Calculated properties

According to DFT-PBEsol, monoclinic Rb$_{2}$Zn$_{2}$OSe$_{2}$ (C2/m) (+1% uniaxial strain parallel to [100]) has a computed E$_{g}$ (direct) of 1.841 eV.

At the hybrid DFT (HSE06) level, monoclinic InAl$_{5}$GaP$_{4}$Sb$_{3}$ (Cm) shows a ρ of 3.909 g cm⁻³, an average nearest-neighbor distance of 2.447 Å, a lattice parameter a of 13.70 Å, a lattice constant b of 4.101 Å, a c lattice constant of 12.29 Å and a β (conventional cell) of 95.47 degrees.

According to r²SCAN+rVV10, tetragonal Ta$_{2}$Si (I4/mcm) (under biaxial strain of +3% in the (001) plane, other dimensions fixed) has an electronic density of states near the Fermi level (within about 0.2 eV) of 0.499 states/eV per atom.

At the vdW-DF-cx level, monoclinic Ni$_{2}$InF$_{8}$ (C2/m) (remark: not the ground state) shows a net magnetization of 0.28 μB/atom.

According to MS-B86bl, Ta2MnVPt4 (Cmmm) has a net magnetization of 0.46 μB/atom.

According to HSE06+D3(BJ), rhombohedral ZnSb$_{2}$Se (R3m) has a volume of 27.1 Å³ per atom.

At the EAM (force field) level, rhombohedral Pd$_{4}$AgAu$_{3}$ (R$\bar{3}$m) shows a θ$_{D}$ from the mean sound velocity of 215.8 K.

At the DFT-PBEsol level, orthorhombic MgZr$_{3}$Pt$_{2}$PdAl$_{2}$ (Amm2) shows an electronic density of states near the Fermi level (within about 0.2 eV) of 0.510 states/eV per atom, a polycrystalline shear modulus in the Voigt-Reuss-Hill approximation of 58.29 GPa, an E$_{Hill}$ of 154.4 GPa, a ν$_{VRH}$ of 0.324, a longitudinal wave velocity of the polycrystalline aggregate of 5.038 km/s and an isotropic aggregate V$_{S}$ of 2.570 km/s.

According to r²SCAN+D3(BJ), Ta₂WVS₈ (Pmm2) has an electronic density of states near the Fermi level (within about 0.4 eV) of 0.300 states/eV per atom, a spin polarization near E$_{F}$ of -12.31 % and a maximum atom-resolved spin moment of 1.308 μ_B.

At the DFT (r2SCAN) level, cubic ordered Sr$_{0.75}$Ca$_{0.25}$O (Pm$\bar{3}$m) (+1% uniaxial strain parallel to [001]) shows an energy difference ΔE with respect to the unstrained lattice of 0.657 meV per atom and a uniaxial stress (tension positive) of 1.629 GPa.

According to r²SCAN+rVV10, Ti5Cu3 (P4/mmm) has a volume of 14.8 Å³ per atom.

According to DFT (LDA), TaIrRhZn (Imm2) has an electronic density of states near the Fermi level (within about 0.4 eV) of 0.310 states/eV per atom.